First-principles data

With HISS, we obtain for a Si dangling bond (backed by three Si, a centre of the Pb family) with added Cl near the interface of SiO2 on Si0.75Ge0.25(110) strained to Si (0.8 Å into the Si0.75Ge0.25 from interface 2) (remark: one site in one model; the site was built around H, so may be tight; a lower structure may be missing; not checked against measurements) an energy released on binding a free Cl atom, with the defect in charge state 0 both before and after of 3.00 eV, a Cl binding energy E_b (free-atom reference, E_F at the Si₀.₇₅Ge₀.₂₅ VBM, positive = bound) of 2.98 eV, a binding energy relative to an isolated Cl atom with the Fermi level at midgap of Si₀.₇₅Ge₀.₂₅ (positive = bound) of 3.00 eV and an E_b vs. free Cl atom (E_F = E_c of Si₀.₇₅Ge₀.₂₅, > 0 if bound) of 3.00 eV. Calculations on the Si_2Ge≡Ge• dangling bond with added Cl, near the SiO₂/relaxed Si₀.₅Ge₀.₅(001) interface (1.4 Å into the Si0.5Ge0.5 from interface 1) with HISS (remark: one site in one model; the site was built around H, so may be tight; a lower structure may be missing; not checked against measurements) yield an energy released on binding a free Cl atom, with the defect in charge state 0 both before and after of 2.86 eV, a Cl binding energy E_b (free-atom reference, E_F at the Si₀.₅Ge₀.₅ VBM, positive = bound) of 2.72 eV, a binding energy relative to an isolated Cl atom with the Fermi level at midgap of Si₀.₅Ge₀.₅ (positive = bound) of 2.86 eV and an E_b vs. free Cl atom (E_F = E_c of Si₀.₅Ge₀.₅, > 0 if bound) of 2.57 eV. With HSE, we obtain for (V_N + Cl) near the interface of polar-oriented GaN with overlying SiO₂ (1.3 Å into the GaN from interface 1, the Ga face, (0001), of GaN against SiO2) (remark: one site in one model; the defect moves or rebonds away from this site; includes a wider rearrangement of the stack; its rebonding leaves an atom further out short of a bond; not checked against measurements) an energy released on binding a free Cl atom, with the defect in charge state +2 both before and after of 2.57 eV. With r²SCAN, we obtain for a near-interface O vacancy with incorporated Cl in the Si₄O₅N₂/Si(001) stack (0.3 Å into the amorphous Si4O5N2 from interface 1) (remark: one site in one model; its depth differs with its charge; not checked against measurements) an energy released on binding a free Cl atom, with the defect in charge state 0 both before and after of 2.11 eV and a Cl detachment energy to a free atom (electron chemical potential at Si midgap, positive if bound) of 2.11 eV. With HISS, we obtain for an O vacancy with added Cl near the interface of amorphous HfO2 on amorphous SiO2 (5.5 Å into the amorphous HfO2 from interface 1) (remark: one site in one model; a lower structure may be missing; not checked against measurements) an energy released on binding a free Cl atom, with the defect in charge state +2 both before and after of 0.79 eV and a detachment energy of chlorine as a free atom when the Fermi level lies at midgap of amorphous HfO₂ of 3.07 eV.